DFT results

Au2CuAgS8 (space group P2, monoclinic) was studied in LC-ωPBE (remark: doubtful: it includes the strain energy of another functional's geometry), where its E_mix (ref. AuAgS4 and AuCuS4, both P2/c) equals 15.34 meV atom⁻¹.
Co replacing Ru (CoRu) (site 3 of 4) in Ba2Ru7O18 (space group P-1, triclinic) (1 in every 7 substituted) was studied in r²SCAN (remark: doubtful), where its unit-cell parameter a equals 6.724 angstrom, its lattice constant b equals 7.074 angstrom, its unit-cell edge length c equals 7.452 angstrom, its average distance from the dopant site to its 6 nearest neighbors equals 1.919 angstrom and its volumetric strain based on volume per atom equals -2.204 %.
Fe2P2O7 (space group C2/m, monoclinic) was studied in r²SCAN, where its formation enthalpy equals -2.07 eV/atom.
Within r²SCAN, Ba2CaNi3Sn3Ge6 (space group Fmm2) is found to have an average volume per atom of 21.4 A^3/atom.